Computed values

r2SCAN with HSE06's shift predicts that amorphous La78Sc14Zr8 oxide (remark: a learned potential made the glass) has a calculated Tauc-plot optical bandgap of 5.06 eV and a n at 633 nm of 2.097.
r²SCAN predicts that amorphous Sb36Ag6Se37S21 (remark: a learned potential made the glass) has a static dielectric constant ε<sub>0</sub> of 26.4.
a learned potential predicts that amorphous As27Ge18Te39.6Se15.4 has a mass density (ρ) of 4.933 g cm⁻³, a number density of atoms of 30.95 atoms/nm³ and a MCN of 2.686.
r2SCAN with HSE06's shift predicts that amorphous Ge21Sb13Te66 (remark: a learned potential made the glass) has a n at 1550 nm of 4.676.
r²SCAN gives glassy Si–B–O–N (31.1 at.% Si, 5.1 at.% B, 51.7 at.% O and 12.1 at.% N) (remark: a learned potential made the glass) a static dielectric constant ε<sub>0</sub> of 4.35.
r²SCAN gives glassy PTeSe (atomic ratio P:Te:Se = 5:10:85) (remark: a learned potential made the glass) a static dielectric constant ε<sub>0</sub> of 9.98.
r2SCAN+rVV10 predicts that glassy Nb–Bi–Si–O (18.6 at.% Nb, 10.9 at.% Bi, 2.6 at.% Si and 67.9 at.% O) (remark: a learned potential made the glass) has a mass density (ρ) of 5.646 g cm⁻³, an E of 58.0 GPa, a mean coordination of the cations of 5.44, a mean bond length of 2.070 Å and a formation energy per atom (E<sub>form</sub>) of -2.47 eV per atom.
r2SCAN with HSE06's shift gives glassy Si–P–O (25.8 at.% Si, 6.5 at.% P and 67.7 at.% O) (remark: a learned potential made the glass) a calculated Tauc-plot optical bandgap of 7.84 eV and a n at 633 nm of 1.473.
r2SCAN+rVV10 gives glassy Hf–Al–Ta–O (19.9 at.% Hf, 8.1 at.% Al, 5.7 at.% Ta and 66.3 at.% O) (remark: a learned potential made the glass) a mass density (ρ) of 8.058 g cm⁻³, an E of 145 GPa, a mean coordination of the cations of 5.96, a mean bond length of 2.036 Å and a formation energy per atom (E<sub>form</sub>) of -3.48 eV per atom.
r2SCAN+rVV10 predicts that glassy Si–B–O–N (37.9 at.% Si, 2 at.% B, 22.8 at.% O and 37.3 at.% N) (remark: a learned potential made the glass) has a mass density (ρ) of 2.781 g cm⁻³, an E of 181 GPa, a mean coordination of the cations of 3.95, a mean bond length of 1.695 Å and a formation energy per atom (E<sub>form</sub>) of -1.68 eV per atom.
r²SCAN predicts that glassy Si–K–Al–B–O (20.4 at.% Si, 12.2 at.% K, 4.1 at.% Al, 4.1 at.% B and 59.2 at.% O) (remark: a learned potential made the glass) has a static dielectric constant ε<sub>0</sub> of 5.46.
r2SCAN with HSE06's shift predicts that glassy GeTe<sub>4</sub>S<sub>5</sub> (remark: a learned potential made the glass; this method failed a lab check: Tauc gap, between like materials) has a calculated Tauc-plot optical bandgap of 0.834 eV.
r²SCAN gives glassy Al–Hf–Sr–O (24.1 at.% Al, 10.1 at.% Hf, 4.7 at.% Sr and 61.1 at.% O) (remark: a learned potential made the glass) a static dielectric constant ε<sub>0</sub> of 11.8.
r2SCAN with HSE06's shift gives glassy Ti–Bi–O (26.1 at.% Ti, 8.7 at.% Bi and 65.2 at.% O) (remark: a learned potential made the glass) a calculated Tauc-plot optical bandgap of 3.67 eV and a n at 633 nm of 2.447.
r²SCAN gives glassy Ta–Si–Al–O (14.4 at.% Ta, 10.6 at.% Si, 7.1 at.% Al and 67.9 at.% O) (remark: a learned potential made the glass) a formation energy per atom (ΔE<sub>f</sub>) of -2.96 eV per atom.
r2SCAN+rVV10 gives glassy SiC:H (46 at.% Si, 33 at.% C and 21 at.% H, 2.357 g/cm3) (remark: a learned potential made the glass) an E of 159 GPa, a mean bond length of 1.980 Å, a formation energy per atom (E<sub>form</sub>) of 0.138 eV per atom and a hydrostatic stress (compression positive) of -3.8 GPa.